Task: estimate the DFT-r2SCAN result for hydrogen interstitial (H_i) in a-InGaZnO4 quenched at a rate of 270 K/ps (168-atom supercell, sample 3, EF at the CBM, referenced to ½H2) (remark: a learned potential made the glass; not checked against measurements).
Answer: formation energy at the most stable site in charge state +1 -1.54 eV and formation energy at the most stable site in charge state -1 (hydride only at charge -1) 0.77 eV